[DFT-PBEsol] ordered W₀.₅Mo₁.₅Nb (space group No. 123): elastic modulus C33 = 436.3 GPa, elastic modulus C44 = 83.42 GPa, isotropically averaged Drude plasma energy = 7.542 eV, ωp (basal plane) = 7.793 eV, unscreened plasma frequency along c = 7.012 eV, direction-averaged ρλ = 7.498 10⁻¹⁶ Ω m²
[N12] LiRhSSe (space group No. 160): me* = 0.33 mₑ